Calculated properties

1. amorphous InGaZnO4 (cooled at 270 K/ps), Zn atom (neighbours O at 1.92, 2.02, 2.02 and 2.10 Å; nearest metal Zn at 2.79 Å; 4.15 Å from the defect) at interstitial H (charge 0; as H on metal; nearest metals Zn at 1.7 Å, Ga at 2.4 Å, Zn at 2.5 Å, Ga at 2.8 Å and In at 3.0 Å): LAK on r2SCAN geometries (remark: a learned potential made the glass; the structure isn't a minimum in HSE06; the isotropic part lacks core polarization; this form is never the stable one in HSE06) isotropic ⁶⁷Zn hyperfine coupling -4.7 MHz, principal ⁶⁷Zn hyperfine value (smallest in size) -2.2 MHz, principal ⁶⁷Zn hyperfine value (middle in size) -5.4 MHz, principal ⁶⁷Zn hyperfine value (largest in size) -6.5 MHz
2. a-Ga-Zn-O (cation ratio Ga:Zn = 1:5), Zn atom (neighbours O at 1.91, 1.95 and 1.95 Å; nearest metal Zn at 2.77 Å; 3.96 Å from the defect) at an O vacancy holding one H (charge 0; as H on metal; the missing O was bonded to 4 Zn; nearest metals Zn at 1.8 Å, Zn at 1.8 Å, Zn at 2.2 Å, Zn at 2.7 Å and Zn at 3.3 Å): HSE06 on r2SCAN geometries (remark: not checked against measurements; a learned potential made the glass; it may ionize in a larger cell; the isotropic part lacks core polarization; this form is never the stable one in HSE06) isotropic ⁶⁷Zn hyperfine coupling 193 MHz, principal ⁶⁷Zn hyperfine value (smallest in size) 182 MHz, principal ⁶⁷Zn hyperfine value (middle in size) 183 MHz, principal ⁶⁷Zn hyperfine value (largest in size) 214 MHz
3. a-Ga-Zn-O (cation ratio Ga:Zn = 1:1), metal with the most spin at interstitial H (charge 0; with a neutral H atom or a hole on O): LAK on r2SCAN geometries (remark: a learned potential made the glass; the isotropic part lacks core polarization; such forms are almost never the stable ones; some sites aren't minima in HSE06; some sites ionize in HSE06) isotropic ⁶⁷Zn hyperfine coupling (mean over 8 sites where that is Zn) -26.0 MHz, isotropic ⁶⁷Zn hyperfine coupling (lowest of 8 sites where that is Zn) -57.0 MHz, isotropic ⁶⁷Zn hyperfine coupling (highest of 8 sites where that is Zn) 29.0 MHz, scatter (1σ) of the isotropic ⁶⁷Zn hyperfine coupling (over 8 sites where that is Zn) 28 MHz
4. a-Ga-Zn-O (cation ratio Ga:Zn = 1:2), Zn atom (neighbours O at 1.90, 1.97, 2.03 and 2.08 Å; nearest metal Zn at 2.99 Å; 3.94 Å from the defect) at interstitial H (charge 0; as H on metal; nearest metals Zn at 1.7 Å, Zn at 1.8 Å, Zn at 1.9 Å, Zn at 2.8 Å and Zn at 3.5 Å): HSE06 on r2SCAN geometries (remark: a learned potential made the glass; the structure isn't a minimum in HSE06; the isotropic part lacks core polarization; this form is never the stable one in HSE06) isotropic ⁶⁷Zn hyperfine coupling -8.1 MHz, principal ⁶⁷Zn hyperfine value (smallest in size) -5.4 MHz, principal ⁶⁷Zn hyperfine value (middle in size) -9.3 MHz, principal ⁶⁷Zn hyperfine value (largest in size) -9.7 MHz
5. amorphous indium gallium zinc oxide with an atomic ratio of In:Ga:Zn = 1:3:6, Zn atom (neighbours O at 1.92, 2.03 and 2.06 Å; H at 1.70 Å; nearest metal Zn at 3.16 Å; 1.7 Å from the defect) at an O vacancy holding one H (charge 0; as H on metal; the missing O was bonded to 4 Zn; nearest metals Zn at 2.0 Å, Zn at 2.0 Å, Zn at 2.0 Å, Zn at 2.2 Å and Zn at 3.2 Å): r2SCAN (remark: not checked against measurements; a learned potential made the glass; it may ionize in a larger cell; the isotropic part lacks core polarization; this form is never the stable one in HSE06) isotropic ⁶⁷Zn hyperfine coupling 30.0 MHz, principal ⁶⁷Zn hyperfine value (smallest in size) 27.8 MHz, principal ⁶⁷Zn hyperfine value (middle in size) 28.0 MHz, principal ⁶⁷Zn hyperfine value (largest in size) 34.1 MHz
6. amorphous In-Zn oxide (In:Zn = 1:3), metal with the most spin at an O vacancy (charge +1): HSE06 on r2SCAN geometries (remark: not checked against measurements; a learned potential made the glass; the isotropic part lacks core polarization; such forms are almost never the stable ones; most sites may ionize in a larger cell; some sites ionize in HSE06) isotropic ⁶⁷Zn hyperfine coupling (mean over 10 sites where that is Zn) 261 MHz, isotropic ⁶⁷Zn hyperfine coupling (lowest of 10 sites where that is Zn) 172 MHz, isotropic ⁶⁷Zn hyperfine coupling (highest of 10 sites where that is Zn) 353 MHz, scatter (1σ) of the isotropic ⁶⁷Zn hyperfine coupling (over 10 sites where that is Zn) 54 MHz